Calculated properties

| crystal | symmetry | theory | result |
|---|---|---|---|
| monoclinic SrLa16Au24Al7 | Cm | r2SCAN | shear modulus 22 GPa; elastic modulus (E) 59 GPa |
| cubic LiSn4Se8 | F-43m | r2SCAN | incompressibility 40 GPa |
| tetragonal KPt5Ge2 | I4/mcm | r2SCAN | mass density 11.11 g/cc; energy above the lowest-energy combination of other phases 540 meV atom⁻¹; atomisation energy per atom 4.49 eV per atom; N(EF) 0.46 per eV per atom |
| MgBe3Te4 | Pmn21 | the study of doping limits (r²SCAN, against HSE06's band edges) | depth of the n-type pinning level below the bottom of the conduction band 1.05 eV |
| rhombohedral CdGaSbS | R3m | r²SCAN+rVV10 | incompressibility 58 GPa |
| rhombohedral CaAgSF | R-3m | r²SCAN+rVV10 | mass density 4.63 g/cc; energy above the lowest-energy combination of other phases 58 meV atom⁻¹; atomisation energy per atom 4.54 eV per atom |
| tetragonal ThCo | I4_1/amd | r²SCAN+rVV10 | mass density 12.01 g/cc; energy above the lowest-energy combination of other phases 11 meV atom⁻¹; atomisation energy per atom 5.83 eV per atom; N(EF) 0.71 per eV per atom |
| InSiAsO6 | P312 | HSE06 | computed band gap Eg 4.71 eV |